compound  space group  case  theory  remark  result
hafnium zirconate (HfZrO4)  Pc, #7  W(Hf)–Al(Hf) center, polar orthorhombic phase, Hf and Zr in alternate (001) planes, charge 0, spin 1/2, about C1 symmetry, nucleus: Al with 6 O at 1.89 to 2.13 Å, part of the defect, 3.76 Å from the atom with the most spin  HSE06  the isotropic part lacks core polarization  principal ²⁷Al hyperfine coupling of smallest magnitude 0.46 MHz; intermediate-magnitude principal component of A(²⁷Al) -0.63 MHz; largest-magnitude principal component of A(²⁷Al) -0.66 MHz
reaction 2/7 Mo5Si3(s) + Si2H6(g) → 10/7 MoSi2(s) + 3 H2(g)  -  -  rev-vdW-DF2  not checked against measurements  reaction energy (electronic) -1.66 eV; ΔG_rxn (200 °C, each gas at 1 bar) -2.59 eV; ΔG_rxn (300 °C, each gas at 1 bar) -2.76 eV; ΔG_rxn (400 °C, each gas at 1 bar) -2.93 eV
C-type yttrium sesquioxide  -  N(O)–Hf(Y) center, defect charge 0, C1 point symmetry  r2SCAN  -  N–Hf bond length at the defect 2.036 Å; total spin moment m_spin 0 μB
clean Al(111) surface  -  band of the symmetric C-H stretch of CH3 bonded to Si (2 modes per cell) at the reacting site after the step SiMe3* → SiMe2* + Me* (earlier: SiMe3(NMe2) dissociates at its bond to NMe2), cell area 1.1 nm²  r2SCAN+rVV10  such values missed their lab check in r2SCAN+rVV10; the product may have lower forms  harmonic frequency ω of the band's lowest-frequency mode 2986 cm⁻¹; maximum harmonic wavenumber among the band's modes 2990 cm⁻¹